Within optB88-vdW//r²SCAN+rVV10, RuO4 adsorbed on a full inhibitor layer of pivalic acid (bound by tBuCOOH + OH* → C5H9O2* + H2O; 2.8 per nm²) on amorphous SiO2 with 4.1 OH per nm² (1.45 nm² cell) (remark: not checked against measurements; one patch of a glass that a learned potential made; the slab has a lower form) is found to have an E_ads of the molecule (negative = bound) of -0.68 eV.